Computed values

Within r2SCAN ΔSCF on r2SCAN+rVV10 geometries, a C atom (bonded to 3 H and N; one of 4 alike) of intact adsorbed Zr(NEtMe)4 on bare Si(100) p(2×2) surface with tilted dimers (coverage 0.42 per nm²) (remark: not checked against measurements; partly dissociated, with a bond stretched by over 18%) is found to have a shift in C 1s binding energy from C bonded to 3 H and N in gas-phase Zr(NEtMe)4 (mean over 4 atoms) of 0.12 eV, an initial-state part of the C 1s shift (relative to C bonded to 3 H and N in gaseous Zr(NEtMe)4, a mean over 4 such atoms) of 1.26 eV and a final-state (screening) part of the C 1s shift (relative to C bonded to 3 H and N in gaseous Zr(NEtMe)4, a mean over 4 such atoms) of -1.14 eV.